Simulation summary

crystal & system & method & remark & ¹⁷O QCC (C_Q) [MHz] & asymmetry parameter of the nuclear quadrupole interaction \\
\hline
amorphous InGaZnO₄ (a-InGaZnO₄) & O atom (bonded to 4 In; 2.58 Å from the defect) at interstitial H (charge +1; as a hydroxyl; nearest metals In at 2.4 Å, In at 2.7 Å, Zn at 2.8 Å, Ga at 2.8 Å and In at 2.9 Å) & DFT (r2SCAN) & such values missed their lab check; a learned potential made the glass & -2.13 & 0.43 \\